{"compound": "ZrNbSi2", "space_group": "Pmmm", "system": "at 10 GPa", "method": "GGA-PBEsol", "longest Zr–X distance (X = first-shell neighbor) [angstrom]": 2.936, "relative volume variation [%]": -6.070}